DFT results

compound & space group & functional & log moment slope with log volume & hydrostatic bulk modulus [GPa] \\
\hline
Mn2O2Se & #139 & DFT (r2SCAN) & 0.26 & 102 \\
NbNi4B2 & Cmmm & DFT (r2SCAN) & 11.5 & 260 \\
TiV3N4 & #221 & DFT (r2SCAN) & 1.09 & 280 \\
Nb2MnFe3 & R-3m & DFT (r2SCAN) & 1.58 & 160 \\